Simulation summary

r2SCAN+rVV10 run on Hf5Pt4Au [P4/mmm] finished: density of states N(E) averaged over approximately E_F ± 0.2 eV = 0.806 states/eV per atom
HSE06 run on Na2TlNbO4 [I-42m], +1% biaxial strain in the (110) plane finished: effective mass of electrons = 0.64 m_e
r2SCAN run on Ta2GaC MAX phase [P63/mmc], at 16 GPa finished: volume = 13.3 A^3/atom
PBEsol run on AlB4NP4 [R3m] finished: theoretical E_g = 0.00 eV
HSE06 run on IrCo3Ni [Imm2] finished: theoretical E_g = 0.00 eV
r2SCAN run on TiN [P-6m2], at the lattice parameters of MoN finished: theoretical E_g = 0.00 eV; vs observed: unstrained TiN (phase not stated): band gap = 0 eV (metallic, no gap)
HSE06 run on CdTiSi2O7 [C2] (remark: doubtful: it includes the strain energy of another functional's geometry) finished: formation energy from the elements = -2.71 eV atom⁻¹
PBEsol run on SnMgS2 [I-42d] finished: effective mass of electrons = 0.50 m_e
HSE06 run on In5Zn [Pmma] finished: formation energy from the elements = 0.04 eV atom⁻¹
MACE-MPA-0 (machine-learned potential) run on Zr4Ti2VBi [Amm2] finished: min. optical phonon freq. at Γ (imag. as negative) = 48.84 cm-1
PBEsol run on ScGaAlN3 [P3m1] finished: min. optical phonon freq. at Γ (imag. as negative) = 134.8 cm-1, mean electronic dielectric constant ε_∞ = 8.001, n_avg (long-wavelength limit, mean over directions) = 2.829
MS2 run on Zr2IrNiGe4 [Pm] (remark: doubtful: it includes the strain energy of another functional's geometry) finished: formation energy from the elements = -0.51 eV atom⁻¹